Computed values

When a Zr monomer on W(211) is calculated with transition-state theory on PBEsol (remark: the same calculation in r2SCAN+rVV10 missed its lab check on barriers), the single-path hopping rate in the second most favourable direction at 25 °C is 2.1e-36 s⁻¹, the single-path hopping rate in the second most favourable direction at 100 °C is 1.1e-26 s⁻¹, the single-path hopping rate in the second most favourable direction at 250 °C is 1.3e-15 s⁻¹ and the single-path hopping rate in the second most favourable direction at 400 °C is 1.7e-09 s⁻¹.
When a Si monomer on Cu(110) is calculated with transition-state theory on r2SCAN+rVV10 (remark: this method missed its lab check on barriers), the single-path hopping rate in the second most favourable direction at 25 °C is 9.1e-16 s⁻¹, the single-path hopping rate in the second most favourable direction at 100 °C is 3.4e-10 s⁻¹, the single-path hopping rate in the second most favourable direction at 250 °C is 0.00076 s⁻¹ and the single-path hopping rate in the second most favourable direction at 400 °C is 2.5 s⁻¹.